{"compound": "the reaction CoH(PF3)4* → Co(PF3)4* + H* on Al/Co-terminated CoAl(110)", "method": "harmonic transition-state theory on RPBE//rev-vdW-DF2", "log10 of the reverse rate constant in s⁻¹ at 300 °C, per site at unit coverages": 6.7, "log₁₀ of the surface reaction probability per collision from the gas phase at 300 °C": -13.5}
{"compound": "surface step Ru(PF3)(ads) → Ru(ads) + PF3(ads) on RuAl(100) with Al termination", "method": "harmonic transition-state theory on optB88-vdW//rev-vdW-DF2", "remark": "the same calculation in rev-vdW-DF2 missed its lab check on barriers; an adsorbate has partly split", "log10 of the reverse rate constant in s⁻¹ at 300 °C, per site at unit coverages": -0.4}
{"compound": "dissociation of adsorbed SiH3OCH(CH3)2 into SiH2OCH(CH3)2* and H* on Si-terminated C54 TiSi2(111)", "method": "harmonic transition-state theory on RPBE//rev-vdW-DF2", "log10 of the reverse rate constant in s⁻¹ at 300 °C, per site at unit coverages": 7.9, "log₁₀ of the surface reaction probability per collision from the gas phase at 300 °C": -8.4}
{"compound": "reaction Rh(C2H4)2(acac)* → Rh(CH3C(O)CHC(CH2)O)(C2H4)2* + H* on Rh(111) precovered with 23.5 B per nm²", "system": "1.57 nm² cell, acac: acetylacetonate", "method": "harmonic transition-state theory on rev-vdW-DF2", "remark": "this method missed its lab check on clean surfaces' barriers; the surface itself rearranges; the layer rearranges into a lower form than its reference; the layer has a lower arrangement that the search missed; the search may have missed a lower arrangement of the layer", "log10 of the reverse rate constant in s⁻¹ at 300 °C, per site at unit coverages": -13.2}
{"compound": "surface reaction CH3OH* + F* ⟶ CH3O* + HF* on the Ru(0001) slab", "method": "harmonic transition-state theory on rev-vdW-DF2", "remark": "this method missed its lab check on barriers", "log10 of the reverse rate constant in s⁻¹ at 300 °C, per site at unit coverages": 11.5}
{"compound": "surface reaction MoF6* + Si* ⟶ MoF5* + SiF* on the Mo(110) slab", "method": "harmonic transition-state theory on RPBE//rev-vdW-DF2", "remark": "only an estimate, as no saddle converged; further bonds break past the saddle", "log10 of the reverse rate constant in s⁻¹ at 300 °C, per site at unit coverages": -7.9}
{"compound": "the reaction SiI3N(CH3)2* → N(CH3)2* + SiI3* on Si-terminated TiSi(210) (axes b < c < a)", "method": "harmonic transition-state theory on rev-vdW-DF2", "remark": "this method missed its lab check on barriers; an adsorbate has partly split; only an estimate, as no saddle converged; further bonds break past the saddle", "log10 of the reverse rate constant in s⁻¹ at 300 °C, per site at unit coverages": -3.1}
{"compound": "TaBr* + H* → Ta* + HBr* on an Al-terminated Al3Ta(110) slab", "method": "harmonic transition-state theory on rev-vdW-DF2", "remark": "this method missed its lab check on barriers", "log10 of the reverse rate constant in s⁻¹ at 300 °C, per site at unit coverages": 12.3}
{"compound": "splitting of surface-bound SiCl4 into adsorbed SiCl3 and one chlorine adatom on the silicon-terminated (112) face of tetragonal MoSi2 precovered with 12.1 oxygen atoms per square nanometer", "system": "simulation cell of 1.24 nm² in the surface plane", "method": "harmonic transition-state theory on rev-vdW-DF2", "remark": "this method missed its lab check on clean surfaces' barriers; the surface itself rearranges; the layer rearranges into a lower form than its reference; the layer has a lower arrangement that the search missed; may include a further rebuilding of the surface", "log10 of the reverse rate constant in s⁻¹ at 300 °C, per site at unit coverages": -2.0}
{"compound": "reaction Ti(CH3)2Cp2* → Ti(cyclo[CCHCHCHCH])(CH3)2(Cp)* + H* on Al-terminated Al3Ti(110)", "method": "harmonic transition-state theory on RPBE//rev-vdW-DF2", "remark": "it probably has a faster way to split", "log10 of the reverse rate constant in s⁻¹ at 300 °C, per site at unit coverages": 4.0, "log₁₀ of the surface reaction probability per collision from the gas phase at 300 °C": -19.8}
{"compound": "dissociation of adsorbed CH2C into adsorbed CHC and an adsorbed H atom on Si-terminated PtSi(011) (axes b < a < c)", "method": "harmonic transition-state theory on RPBE//rev-vdW-DF2", "log10 of the reverse rate constant in s⁻¹ at 300 °C, per site at unit coverages": 3.3}
{"compound": "the reaction CH3CHCHC* → CH2CHCHC* + H* on Si-terminated tetragonal WSi2(112)", "method": "harmonic transition-state theory on optB88-vdW//rev-vdW-DF2", "remark": "the same calculation in rev-vdW-DF2 missed its lab check on barriers; the surface itself rearranges", "log10 of the reverse rate constant in s⁻¹ at 300 °C, per site at unit coverages": 1.0}
{"compound": "the reaction SiCl2I* → SiCl2* + I* on Si-terminated TaSi2(10-12)", "method": "harmonic transition-state theory on rev-vdW-DF2", "remark": "this method missed its lab check on barriers; the surface itself rearranges", "log10 of the reverse rate constant in s⁻¹ at 300 °C, per site at unit coverages": 8.8}
{"compound": "NbF* + H* → Nb* + HF* on an Si-terminated NbSi2(10-12) slab", "method": "harmonic transition-state theory on optB88-vdW//rev-vdW-DF2", "remark": "the same calculation in rev-vdW-DF2 missed its lab check on barriers; the surface itself rearranges; only an estimate, as no saddle converged", "log10 of the reverse rate constant in s⁻¹ at 300 °C, per site at unit coverages": 13.1}
{"compound": "the reaction CH3CH2CH3* → CH3CH2CH2* + H* on Si-terminated IrSi(011) (axes b < a < c)", "method": "harmonic transition-state theory on RPBE//rev-vdW-DF2", "log10 of the reverse rate constant in s⁻¹ at 300 °C, per site at unit coverages": 0.4, "log₁₀ of the surface reaction probability per collision from the gas phase at 300 °C": -15.7}
{"compound": "formation of MoCl2* and NH3* from Mo(NH3)Cl2* on the Mo/N-terminated (001) facet of β-phase Mo2N", "method": "harmonic transition-state theory on optB88-vdW//rev-vdW-DF2", "remark": "the same calculation in rev-vdW-DF2 missed its lab check on barriers; the program warned about an electronic state", "log10 of the reverse rate constant in s⁻¹ at 300 °C, per site at unit coverages": 6.0}
{"compound": "surface reaction IrCl3* + B* ⟶ IrCl2* + BCl* on the Ir(111) slab", "method": "harmonic transition-state theory on rev-vdW-DF2", "remark": "this method missed its lab check on barriers; a bond is so stretched that an adsorbate may be little more than its pieces", "log10 of the reverse rate constant in s⁻¹ at 300 °C, per site at unit coverages": -1.8}
{"compound": "reaction Si3H8* + Br* → SiH3SiH2SiH2* + HBr* on Si-terminated ZrSi2(021) (axes c < a < b)", "method": "harmonic transition-state theory on RPBE//rev-vdW-DF2", "log10 of the reverse rate constant in s⁻¹ at 300 °C, per site at unit coverages": 3.4}
{"compound": "the reaction AlClI* → AlI* + Cl* on Al/Rh-terminated RhAl(110)", "method": "harmonic transition-state theory on RPBE//rev-vdW-DF2", "remark": "a lower path, on which other bonds change too, may exist", "log10 of the reverse rate constant in s⁻¹ at 300 °C, per site at unit coverages": 9.1}
{"compound": "C-N bond scission in adsorbed CN to give C* + N* on Co/Si-terminated CoSi(100)", "method": "harmonic transition-state theory on optB88-vdW//rev-vdW-DF2", "remark": "the same calculation in rev-vdW-DF2 missed its lab check on barriers; the surface itself rearranges", "log10 of the reverse rate constant in s⁻¹ at 300 °C, per site at unit coverages": 1.4}
{"compound": "elementary step H2O(ads) + Cl(ads) → HCl(ads) + OH(ads) on θ-CuAl2(001) with Al termination", "method": "harmonic transition-state theory on optB88-vdW//rev-vdW-DF2", "remark": "the same calculation in rev-vdW-DF2 missed its lab check on barriers", "log10 of the reverse rate constant in s⁻¹ at 300 °C, per site at unit coverages": 10.9}
{"compound": "the reaction Ni(Me-amd)* → Ni* + Me-amd* on Al/Ni-terminated NiAl(110) precovered with 4.3 CN per nm²", "system": "0.94 nm² cell, Me-amd: N,N'-dimethylacetamidinate", "method": "harmonic transition-state theory on RPBE//rev-vdW-DF2", "remark": "the layer rearranges into a higher form than its reference, and a lower one may exist; the saddle has no imaginary mode on a rigid slab; the search may have missed a lower arrangement of the layer", "log10 of the reverse rate constant in s⁻¹ at 300 °C, per site at unit coverages": 5.5}
{"compound": "reaction RhF* + H* → Rh* + HF* on Si-terminated MnP-type RhSi(011) (axes b < a < c)", "method": "harmonic transition-state theory on rev-vdW-DF2", "remark": "this method missed its lab check on barriers; the saddle is only one stage's, and another may be higher; the barrier may be far too high, as the path may not begin at the reactant's lowest pose; the path may not begin at the reactant's pose; DFT didn't follow the whole path", "log10 of the reverse rate constant in s⁻¹ at 300 °C, per site at unit coverages": 10.3}
{"compound": "the reaction C2H6* → C2H5* + H* on Co/Si-terminated CoSi2(110)", "method": "harmonic transition-state theory on RPBE//rev-vdW-DF2", "log10 of the reverse rate constant in s⁻¹ at 300 °C, per site at unit coverages": 6.4, "log₁₀ of the surface reaction probability per collision from the gas phase at 300 °C": -13.2}
{"compound": "reaction star-C4* → CCC* + C* on Al/Sc-terminated Al3Sc(111)", "system": "star-C4: three bare carbon atoms around a fourth", "method": "harmonic transition-state theory on rev-vdW-DF2", "remark": "this method missed its lab check on barriers; an adsorbed atom has sunk below the surface", "log10 of the reverse rate constant in s⁻¹ at 300 °C, per site at unit coverages": -7.7}
{"compound": "WOBr4* dissociation to WBr4* + O* at the (110) surface of tungsten", "method": "harmonic transition-state theory on rev-vdW-DF2", "remark": "this method missed its lab check on barriers; only an estimate, as no saddle converged; a reactant or product has no intact minimum", "log10 of the reverse rate constant in s⁻¹ at 300 °C, per site at unit coverages": 0.6}
{"compound": "the reaction AlH(acac)* → Al(acac)* + H* on Ni(111)", "system": "acac: acetylacetonate", "method": "harmonic transition-state theory on r2SCAN+rVV10//rev-vdW-DF2", "remark": "the same calculation in rev-vdW-DF2 missed its lab check on barriers", "log10 of the reverse rate constant in s⁻¹ at 300 °C, per site at unit coverages": 12.1}
{"compound": "elementary step AlH(CH3)2Cl* + TiCl3* → Ti(CH3)Cl3* + AlH(CH3)Cl* on the Al-terminated (110) surface of γ-TiAl", "method": "harmonic transition-state theory on optB88-vdW//rev-vdW-DF2", "remark": "the same calculation in rev-vdW-DF2 missed its lab check on barriers", "log10 of the reverse rate constant in s⁻¹ at 300 °C, per site at unit coverages": 3.6}
{"compound": "the reaction SiH4* → SiH3* + H* on Ni/Si-terminated NiSi(010) (axes b < a < c)", "method": "harmonic transition-state theory on rev-vdW-DF2", "remark": "this method missed its lab check on barriers; a pose with a barely broken bond is lower", "log10 of the reverse rate constant in s⁻¹ at 300 °C, per site at unit coverages": 7.4}
{"compound": "Ti(NH)I3*-to-Ti(HI)NI2* step over the N/Ti-terminated TiN(100) facet", "method": "harmonic transition-state theory on rev-vdW-DF2", "remark": "this method missed its lab check on barriers; a bond is so stretched that an adsorbate may be little more than its pieces", "lg(k_rev/s⁻¹) at 300 °C": 10.6}
{"compound": "the reaction Ta(HN(CH3)2)(N(CH3)2)3(NH2)* → Ta(N(CH3)2)3(NH2)* + HN(CH3)2* on N-terminated ε-TaN(10-11)", "method": "harmonic transition-state theory on r2SCAN+rVV10//rev-vdW-DF2", "remark": "the same calculation in rev-vdW-DF2 missed its lab check on barriers; only an estimate, as no saddle converged; a reactant or product has no intact minimum", "log10 of the reverse rate constant in s⁻¹ at 300 °C, per site at unit coverages": -13.0}